Simulation summary

MACE-MPA-0 (machine-learned potential) gives Pb4Hf2TiSnO12 [Imm2, no. 44] an energy of formation of -2.36 eV per atom. In the lab, TiO2 (rutile, P42/mnm) shows a mean surface energy of 2.2 J/m² (surface enthalpy). GGA-PBEsol predicts that the (110) surface of rutile TiO2 [P42/mnm] (16.2 Å film) has a surface energy of 0.70 J/m². r²SCAN gives Pb_Ti (site 2 of 2) in HfTi3N4 [Cmmm, no. 65] (8.33% Pb substitution) a density of states within about 0.4 eV of the Fermi level of 0.411 states/eV per atom. rev-vdW-DF2 gives Ta4Nb4C7P [Imm2, no. 44] (remark: doubtful: it includes the strain energy of another functional's geometry) an energy of formation of -0.27 eV per atom.